* C₁₉H₁₅FO₂ (P1̄): r2SCAN+rVV10 volume 9.4 Å³ per atom
* C₁₈H₂₆CuN₄O₄ (P1̄): HSE06 calculated band gap 3.72 eV